DFT results

| Compound | Case | Functional | Remark | log10 of the backward rate constant in site⁻¹ s⁻¹ at 300 °C and unit coverages |
|---|---|---|---|---|
| step Ir(cyclo-CCH2CH2CHCHCH2CH2CH)(MeCp)* → Ir(MeCp)* + cyclo-CCH2CH2CHCHCH2CH2CH* on Ir(100) | - | harmonic transition-state theory on rev-vdW-DF2 | this method missed its lab check on barriers; a much lower path may exist; no saddle, and the path may rise further | -0.5 |
| reaction Ru(dmbd)(CO)3* → Ru(dmbd)(CO)2* + CO* on Ru(10-15) | dmbd: 2,3-dimethylbutadiene | harmonic transition-state theory on r²SCAN+rVV10//rev-vdW-DF2 | the same calculation in rev-vdW-DF2 missed its lab check on barriers; a bond is so stretched that an adsorbate may be little more than its pieces; an earlier saddle may be higher; it probably has a faster way to split | 1.8 |